Computed values

HfRhPtAl (I4̄m2), substitutional Si impurity at the Al site (Si_Al), on 1 of 8 sublattice sites
functional: DFT-PBEsol
ΔE_sub: 0.76 eV

Co3Cu2Al8 (Cmmm), Ir substituting for Co (8-fold site), 1 in 6
functional: DFT-PBEsol
ΔE_sub: -0.89 eV